Calculated properties

Crystal	Symmetry	System	Method	Remark	Result
KNaBeGeCl6	R3, no. 146	+1% equibiaxial strain in (0001)	HSE06	-	lattice constant a 6.884 Å; lattice constant c 21.63 Å; density 2.000 g/cm³; mean distance to the nearest neighbour 2.317 Å; shortest distance from Na to its first shell of neighbours 2.876 Å; longest distance from Na to its first shell of neighbours 2.963 Å
ZrTaSe4	P-3m1, no. 164	-	HSE06+D3(BJ)	-	density of states within about 0.2 eV of the Fermi level 0.327 states/eV per atom
NaCl-type SrO	-	under biaxial strain of +3% in the (110) plane, other dimensions fixed	optB86b-vdW	-	hole mass (harmonic mean over directions) 0.929 m_e
Hf2Zr2CN3	P3m1, no. 156	-1.5% equibiaxial strain in (0001)	PBEsol	-	volume 11.5 Å³/atom
CO2	Pnma	at 2 GPa	rev-vdW-DF2	doubtful: the pseudopotential, basis or grid may have caused an error	lowest optical phonon at the zone centre (negative if imaginary) -125.6 cm⁻¹
Mg2YTaO6	R3, no. 146	-	r²SCAN	-	density 5.935 g/cm³; mean distance to the nearest neighbour 2.011 Å; lattice constant a 5.305 Å; lattice constant c 14.28 Å; mean distance from the Y site to its 6 nearest neighbours 2.276 Å
In4Pd6SnPb	C2/m, no. 12	under biaxial strain of +1% in the (100) plane, other dimensions fixed	PET-OMat-S (machine-learned potential)	-	energy relative to the unstrained cell 2.314 meV/atom; mean in-plane stress, positive in tension 1.907 GPa
Ca2Fe2N3	C2/m	-2.4% uniaxial strain along [010]	PET-OMat-S (machine-learned potential)	-	volume 12.6 Å³/atom
TeS	P1	-	PBEsol	-	elastic Debye temperature 199.9 K
La5TlSe4	I4/m	-	PET-OMat-S (machine-learned potential)	-	formation energy -1.66 eV/atom
Ti4MoN5	I4/mmm, no. 139	-	PBEsol	-	volume 9.4 Å³/atom
Hf3Ru2Fe	P4/mmm, no. 123	pressurized to 12 GPa	PBEsol	-	volume 15.1 Å³/atom